First-principles data

| Compound | Space group | System | Method | Remark | Vacuum work function [eV] |
|---|---|---|---|---|---|
| B2 TiRu | - | (110) surface, t_film = 12.9 Å | DFT-PBEsol | - | 4.56 |
| monoclinic Nb6C5 | C2/m | (110) surface, 13.6 Å film | DFT-PBEsol | - | 2.81 |
| TiSi2 | - | (001)-oriented film, thickness ~9 Å, Ta replacing the outermost Ti atoms | DFT (LDA) | - | 4.43 |
| ordered W0.5Mo0.5 | P2_1/m, #11 | (001) surface, t_film = 5.2 Å | DFT (LDA) | - | 4.42 |
| PdNb2SeS5 | - | freestanding sheet | DFT-PBE | doubtful | 5.35 |
| InNbSi2 | R3m, #160 | (11-20) surface, t_film = 6.9 Å | DFT-PBE | - | 4.50 |
| TaRe | Cmmm, #65 | (100) surface, t_film = 9.4 Å | r2SCAN+SOC | - | 3.99 |
| NiAgCu2 | P2_1/m, #11 | (010) surface, t_film = 4.0 Å | DFT-PBEsol | - | 4.52 |
| PtNiZn2 | Pmmm | (110) surface, 4.3 Å film | DFT-PBEsol | - | 4.79 |
| TaAl12 | Im-3, #204 | (001) surface, t_film = 3.8 Å | DFT-PBE | - | 4.24 |
| La2Co3 | Cmce, #64 | (110) surface, t_film = 8.5 Å | DFT-PBEsol | - | 3.06 |
| PbSi2C3 | Imm2, #44 | (100) surface, t_film = 4.9 Å | PW91 | - | 4.43 |